Simulation summary

4H-SiC [P63mc, no. 186], Pd on the Si site, 4H polytype, charge +1, spin 1/2, on the hexagonal site of Si, about C3v symmetry, nucleus: Si with 4 C at 1.88 to 1.89 Å, 4.63 Å from the atom with the most spin, mean of 3 alike / DD-PBE0 on HSE06 geometries / Voronoi atomic spin population ρ 0.004 electrons
ferroelectric orthorhombic HfO2, Ta on the Hf site neighboring Y on the Hf site, charge +1, spin 1/2, about C1 symmetry, nucleus: Hf with 7 O at 2.03 to 2.28 Å, 4.53 Å from the atom with the most spin / PBEsol on HSE06 geometries (remark: the electron may be partly the host's own) / Voronoi atomic spin population ρ 0.001 electrons
Si-I, substitutional Au neighboring substitutional Ge, charge +1, spin 1, about Cs symmetry, nucleus: Si with 4 Si at 2.35 to 2.36 Å, 5.95 Å from the atom with the most spin, mean of 2 alike / DD-PBE0 on HSE06 geometries (remark: the ground state is unsure) / Voronoi atomic spin population ρ 0.034 electrons
HfZrO4 [Pc, no. 7], Al on the Zr site neighboring W on the Hf site, polar orthorhombic phase, Hf and Zr in alternate (001) planes, charge -3, spin 1, about C1 symmetry, nucleus: Zr with 7 O at 2.06 to 2.45 Å and 1 W at 2.77 Å, 2.77 Å from the atom with the most spin / r2SCAN on HSE06 geometries / Voronoi atomic spin population ρ -0.061 electrons
quartz (SiO2) [P3221, no. 154], Ga on the Si site neighboring a Li interstitial defect, charge -1, spin 1/2, about C1 symmetry, nucleus: Si with 4 O at 1.58 to 1.64 Å, 3.39 Å from the atom with the most spin / HSE (remark: this charge is never the stable one) / Voronoi atomic spin population ρ 0.003 electrons / Ns↑ − Ns↓ in the atom's PAW sphere 0.002 electrons / p-projected spin magnetization within the atom's PAW sphere 0.001 electrons
hexagonal La2O3, F on the O site neighboring Hf on the La site, charge -1, spin 1/2, on the O site with 6 La at a mean 2.73 Å, about C1 symmetry, nucleus: La with 7 O at 2.32 to 2.73 Å, 3.85 Å from the atom with the most spin / DD-PBE0 on HSE06 geometries (remark: the cell is far too small for this state) / Voronoi atomic spin population ρ 0.004 electrons
baddeleyite (ZrO2), Al on the Zr site neighboring a H interstitial defect, charge -1, spin 1/2, about C1 symmetry, nucleus: O with 4 Zr at 2.16 to 2.28 Å, 2.18 Å from the atom with the most spin / r2SCAN on HSE06 geometries (remark: this charge is never the stable one) / Voronoi atomic spin population ρ 0.065 electrons